DFT results

With r2SCAN meta-GGA, we obtain for the (110) surface of BaSnP (P4/nmm) a γ_surf of 0.31 J m⁻². With the study of doping limits (r2SCAN, against HSE06's band edges), we obtain for CsTa(PO4)2 (C2/m, no. 12) an E_CBM − E_pin for n-type doping of 0.05 eV and a p-type dopability limit above the valence band edge of 1.15 eV. Calculations on Ni47Ge16Si (I4/mmm, no. 139) with r2SCAN meta-GGA yield a B0 of 213 GPa. With r2SCAN meta-GGA, we obtain for BaNiAl4(010) surface (Cmcm, no. 63) (no spin) (remark: perhaps lowered by a distortion) a γ_surf of 0.54 J m⁻².